First-principles data

Crystal  Case  Theory  Remark  Result
amorphous HfO2 with 6.7 OH per nm²  reaction O-H* + Hf(MeCp)2Me(OMe) → O-Hf(MeCp)2(OMe)* + CH4 (Hf(MeCp)2Me(OMe) = methoxo(methyl)bis(methylcyclopentadienyl)hafnium) at a full inhibitor layer of butylphosphonic acid (bound by BuPO3H2 + OH* → PC4H10O3* + H2O; 3.3 per nm²), less one molecule per cell,, 1.19 nm² cell  HSE06-D3(BJ)//r2SCAN+rVV10  not checked against measurements; a product has no bond to the surface, and might desorb; a surface atom is drawn up, over an unknown barrier; one patch of a glass that a learned potential made  reaction energy from the separated reactants to the adsorbed products -1.72 eV
hydrogenated amorphous silicon carbide (a-SiC:H, 42 at.% H, Si40C44H60 cell)  reaction Si-C + H2O → Si-OH + H-C of one molecule with one Si-C bond, averaged over 3 representative bonds  r2SCAN+rVV10  this method missed its lab check on reaction energies; the glass is a bond-switching model  reaction energy ΔE referenced to the isolated molecule and the bare glass, negative if favorable 0.60 eV
amorphous Si3N4 with 4.3 NH2 and 4.3 NH per nm²  reaction HCOOH → O2CH* + H* (by O-H scission, opening one of the surface's Si-N bonds), 1.16 nm² cell  ωB97M-V//r2SCAN+rVV10  not checked against measurements; its edge-sharing tetrahedra may be unusually reactive; one patch of a glass that a learned potential made; the slab has a lower form  reaction energy from the separated reactants to the adsorbed products -0.91 eV
AlN  point defect C_i, C3v-symmetric defect, net charge +2  RPBE at r2SCAN's lattice  -  d(C–N) at the defect 1.198 angstrom
α-AlF3(01-12) at its fivefold site  reaction AlBr* + F* + HBr(g) → AlBr2* + HF(g) at a top Al atom (originally bonded to 5 F), 1.92 nm² cell  HSE06-D3(BJ)//r2SCAN+rVV10  not checked against measurements; a state may be metastable  ΔE_uptake of the ligand 0.46 eV
Sn(NMe2)4 adsorbed on hydroxylated anatase TiO2(001), with 4.7 terminal OH per nm²  molecularly adsorbed at 0.78 per nm²  ωB97M-V//r2SCAN+rVV10  not checked against measurements; the real surface's reconstruction is left out  adsorption energy E_ads (negative = exothermic) -1.82 eV
clean TiN(100) surface  reaction Mo(NMe2)4 → C8H23MoN4* + H* (by C-H scission, on the surface's metal atoms; Mo(NMe2)4 = tetrakis(dimethylamido)molybdenum) at a full inhibitor layer of bis(dimethylamino)dimethylsilane (bound by SiMe2(NMe2)2 → SiC4H12N* + C2H6N*; 1.1 per nm²), lateral cell area 1.78 nm², under 10 Pa of gas  transition-state theory on r2SCAN+rVV10  not checked against measurements; its electronic state is in doubt; other bonds change too; with estimated vibrations  common logarithm of the rate coefficient for the reverse process (per second) at 250 °C 2.3
the aqueous cleavage of the Si-O bond of SiH2(OH)-OSiH3 (a cluster model of hydrogen silsesquioxane) by water  3 further explicit waters, in pure water, associative path  LC-ωPBE-D3(BJ)/SMD//B3LYP-D4  this method missed its lab check; in ωB97M-V/SMD it lies below a neighboring minimum, so is no barrier from that side  free energy of TS1 with respect to the isolated reactants at 25 °C (Si–O formation with 2 H transfers) 75.4 kJ/mol; G_rel of transition state 2 (H transfer and Si–O bond rupture, 25 °C, zero at the isolated reactants) 77.1 kJ/mol